the gas-phase abstraction NbF5 + SiH3 → NbF4 + SiH3F; CCSD(T)//ωB97X-D3(BJ) (remark: the same calculation in ωB97M-V missed its lab check on transition metals' reaction enthalpies); ΔH_rxn at 298 K -112.8 kJ/mol
intermediate in the aqueous cleavage of the Si-O bond of Si(OSiH3)(OH)2-OSiH3 (a cluster model of SiO2) by OH⁻ with N(CH3)4⁺, 3 further explicit waters, etchant at 1 mol/L, its parts already together, associative path; at this point: adduct; B3LYP-D4/C-PCM; Si–O(leaving group) distance 1.792 angstrom
PO(OMe)3 adsorbed on hydroxylated α-Al2O3(0001), with 15.3 bridging OH per nm², coverage 0.73 per nm², intact; ωB97M-V//r2SCAN+rVV10 (remark: not checked against measurements); adsorption energy, defined as E(adsorbate/surface) − E(surface) − E(free adsorbate) -0.88 eV
gas-phase dissociation TiCp2Cl2 → TiCp2Cl + Cl; B2GP-PLYP-D3(BJ)//ωB97X-D3(BJ) (remark: not checked against measurements); bond dissociation energy (BDE) at 0 K 3.53 eV
O vacancy that has trapped two H in amorphous Ga–Zn oxide of composition Ga:Zn = 1:2, mean over sites, Fermi level at the conduction band minimum, against ½O2 and ½H2; HSE06 (relaxed in HSE06) (remark: a learned potential made the glass; not checked against measurements); E_form, charge state +2 3.75 eV; E_form, charge state 0 3.63 eV
wurtzite-type AlN with gallium substituted on 8.33% and yttrium on 8.33% of the cation sites, stress-free, one quasi-random Al40Ga4Y4N48 cell, single domain; r2SCAN+rVV10 (remark: not checked against measurements); stiffness matrix element C11 352 GPa; stiffness matrix element C12 140 GPa; stiffness matrix element C13 114 GPa; stiffness matrix element C33 335 GPa; stiffness matrix element C44 102 GPa
the gas-phase reaction [Ba(NEtMe)2]2 → 2 Ba(NEtMe)2; r2SCAN-D4//PBE0-D3(BJ) (remark: not checked against measurements); 298 K dissociation enthalpy 200.0 kJ/mol
near-interface O vacancy with added NH, for a-HfO2 on a-In2O3, 6.5 Å into the amorphous In2O3 from interface 1; r2SCAN meta-GGA (remark: one site in one model; a lower structure may be missing; the passivant doesn't stay bonded at the defect; not checked against measurements); binding energy (positive if bound) relative to a free NH radical, charge +2 before and after 2.66 eV; binding energy of NH relative to the isolated radical (Fermi energy at the a-In2O3 valence-band maximum, positive if favourable) 2.66 eV; binding energy with respect to the gas-phase NH radical (positive when bound) for a Fermi level in the middle of the amorphous In2O3 band gap 2.70 eV
Si2N2O in Cmc21, Al on Si's site, in its lowest form at each charge; DD-r2SCAN (remark: the supercell may bias an open shell's anisotropy; not checked against measurements); biaxial strain coefficient of the formation energy, (001) plane, tensile strain positive, charge state q = 0 -93 meV/%; dE_f/dε (uniaxial stress ∥ [100], tensile ε > 0, q = 0) -46 meV/%
an isolated pair of neutral Co and Pt atoms, lowest electronic state found, relative to the separate atoms; scalar-relativistic PBE0 (remark: not checked against measurements; lacks spin-orbit coupling, which matters here); interaction potential at an internuclear distance of 1 Å 147.8 eV; interaction potential at an internuclear distance of 1.1 Å 90.05 eV; interaction potential at an internuclear distance of 1.2 Å 55.04 eV; interaction potential at an internuclear distance of 1.3 Å 33.32 eV; interaction potential at an internuclear distance of 1.4 Å 19.76 eV; interaction potential at an internuclear distance of 1.5 Å 11.21 eV
α-cristobalite SiO2(101) surface with 4.9 single silanol groups per nm², band of the antisymmetric deformation of CH3 bonded to N (8 modes per cell) at the reacting site before the step O-Hf(C5H5)(NMe2)2* → O-HfH(C5H5)(NMe2)* + MeN=CH2 (earlier: HfCp(NMe2)3 binds at O-H and loses NMe2 as HNMe2), 1.6 nm² cell; GGA-PBEsol (remark: not checked against measurements); IR intensity per cell with the field normal to the surface 43 km/mol
the aqueous cleavage of the Si-O bond of Si(OH)3-OSn(OH)3 (a cluster model of a silicate of Sn) by H3PO4, 3 further explicit waters, etchant at 1 mol/L, associative path; LC-ωPBE-D3(BJ)/SMD//B3LYP-D4 (remark: this method missed its lab check; the metal has fewer neighbors than in many solids, so may react far more easily than its film; the metal may hold too few waters; forms with a further bridge, which can be much lower, were left out); Gibbs free energy of activation ΔG‡ at 25 °C for the greatest climb from the reactants or any previously reached minimum 49.0 kJ/mol; log10(k_Eyring/s⁻¹) per bond at 25 °C with 1 mol/L etchant 4.2